GLLB-SC predicts that CdS₂Zn [#156] (+0.75% uniaxial deformation along [11̄00]) has a hole conductivity effective mass (directional harmonic mean) of 0.497 m_e.

DFT (r2SCAN) predicts that Li₂NaO₂Rb [#31] has a hole conductivity effective mass (directional harmonic mean) of 2.171 m_e.

PBE+D3(BJ) predicts that PtS₄Sn [#12] (under biaxial strain of -2% in the (100) plane) has a hole conductivity effective mass (directional harmonic mean) of 0.486 m_e, an energy relative to the unstrained structure of 9.128 meV per atom and an average of the two in-plane principal stresses (tension taken as positive) of -3.601 GPa.

DFT (PBEsol) predicts that HfSnSi2O8 [Pm] (+2% biaxial strain in the (001) plane) has a hole conductivity effective mass (directional harmonic mean) of 1.682 m_e, an energy relative to the unstrained structure of 7.896 meV per atom and an average of the two in-plane principal stresses (tension taken as positive) of 6.537 GPa.

DFT (PBE) gives Sr2HfTiO6 [Amm2] (remark: doubtful) a hole conductivity effective mass (directional harmonic mean) of 1.326 m_e.

DFT (PBEsol) predicts that Al₂AsSb [#115] (-2% uniaxial deformation along [100]) has a hole conductivity effective mass (directional harmonic mean) of 0.187 m_e, an energy relative to the unstrained structure of 3.096 meV per atom and a stress along the uniaxial loading direction (positive for tension) of -1.874 GPa.

DFT-LDA gives CdMg₂Te₄Zn [#160] a hole conductivity effective mass (directional harmonic mean) of 0.274 m_e.

DFT (r2SCAN) predicts that CuGaSiO4 [Cc] (+1% biaxial strain in the (001) plane, other dimensions held) (remark: doubtful) has a hole conductivity effective mass (directional harmonic mean) of 4.481 m_e.

DFT-LDA predicts that AlB₂GaN₄ [#38] (-2% uniaxial deformation along [001]) has a hole conductivity effective mass (directional harmonic mean) of 0.627 m_e.

WC predicts that Mg₃O₄Zn [#65] (remark: doubtful) has a hole conductivity effective mass (directional harmonic mean) of 1.507 m_e.

DFT-LDA gives Mn₂MoO₇Sn [#8] (under biaxial strain of +2% in the (001) plane) (remark: doubtful) a hole conductivity effective mass (directional harmonic mean) of 2.398 m_e.

rSCAN gives AsGa₂In₂P₃ [#160] a hole conductivity effective mass (directional harmonic mean) of 0.177 m_e.

vdW-DF-cx predicts that Cd₃Mg₃S₈Zn₂ [#12] has a hole conductivity effective mass (directional harmonic mean) of 0.543 m_e.

DFT (r2SCAN) predicts that HfO₄Zr [#115] (remark: doubtful) has a hole conductivity effective mass (directional harmonic mean) of 1.308 m_e.

DFT (r2SCAN) predicts that HfO₉Sr₃TiZr [#38] (under biaxial strain of +0.75% in the (100) plane) has a hole conductivity effective mass (directional harmonic mean) of 1.442 m_e, an energy relative to the unstrained structure of 1.517 meV per atom and an average of the two in-plane principal stresses (tension taken as positive) of 2.628 GPa.

TASK gives Ge2SSe [Pmn21] (+2.4% biaxial strain in the (010) plane) (remark: doubtful) a hole conductivity effective mass (directional harmonic mean) of 1.112 m_e.

PBE+SOC gives HfSiC2 [P3m1] (-1.5% biaxial strain in the (11-20) plane) (remark: doubtful) a hole conductivity effective mass (directional harmonic mean) of 0.860 m_e.

rev-vdW-DF2 predicts that AlAs₂B₄N₃ [#8] (external pressure of 1 GPa) has a hole conductivity effective mass (directional harmonic mean) of 0.415 m_e.

GLLB-SC gives Ga7BP8 [Pm] a hole conductivity effective mass (directional harmonic mean) of 0.318 m_e.

GLLB-SC gives AlIn₂P₃ [#156] (+0.8% uniaxial deformation along [0001]) a hole conductivity effective mass (directional harmonic mean) of 0.252 m_e.

DFT (PBE) gives Ga2Al2GeO8 [C2/m] (+2.4% uniaxial strain along [001], other dimensions held) (remark: doubtful) a hole conductivity effective mass (directional harmonic mean) of 3.494 m_e.

DFT (PBEsol) gives HfO₄Ti [#109] (+2.25% biaxial strain in (001), no Poisson relaxation) a hole conductivity effective mass (directional harmonic mean) of 3.079 m_e, an energy relative to the unstrained structure of 14.94 meV per atom and an average of the two in-plane principal stresses (tension taken as positive) of 9.145 GPa.

DFT (PBEsol) gives K₃O₈Ta [#121] (+1.5% biaxial strain in (001), no Poisson relaxation) (remark: doubtful: two programs disagree under PBEsol) a hole conductivity effective mass (directional harmonic mean) of 4.014 m_e.

DFT (PBEsol) gives chalcopyrite LiGaTe2 [I-42d] a hole conductivity effective mass (directional harmonic mean) of 0.328 m_e.

DFT (PBEsol) gives Lu₄O₁₂Ti₃ [#148] (external pressure of 16 GPa) a hole conductivity effective mass (directional harmonic mean) of 0.887 m_e.

GFN1-xTB (tight binding) gives Ge3C5 [P-43m] a hole conductivity effective mass (directional harmonic mean) of 0.578 m_e, a polycrystalline shear modulus in the Voigt-Reuss-Hill approximation of 142.4 GPa, a Hill-averaged Young's modulus of 349.9 GPa, an elastic constant C11 of 367.4 GPa and an elastic constant C12 of 138.8 GPa.

DFT-LDA gives WMo3Te8 [Pmm2] a hole conductivity effective mass (directional harmonic mean) of 1.501 m_e.

DFT (r2SCAN) gives Na₃O₄P [#121] (using the Na₃VO₄ cell parameters) (remark: doubtful) a hole conductivity effective mass (directional harmonic mean) of 6.149 m_e.

DFT (PBEsol) gives CdGa2GeN4 [I-4] a hole conductivity effective mass (directional harmonic mean) of 0.294 m_e.

DFT (r2SCAN) predicts that CuLaSTe [#14] (under biaxial strain of -1.5% in the (010) plane) has a hole conductivity effective mass (directional harmonic mean) of 0.345 m_e, an energy relative to the unstrained structure of 4.152 meV per atom and an average of the two in-plane principal stresses (tension taken as positive) of -1.791 GPa.

DFT (r2SCAN) gives GeO₈Si₃ [#12] a hole conductivity effective mass (directional harmonic mean) of 1.276 m_e.

r²SCAN+rVV10 predicts that AsSb₃Se₃ [#160] (-2.4% uniaxial deformation along [11̄00]) (remark: doubtful) has a hole conductivity effective mass (directional harmonic mean) of 0.833 m_e.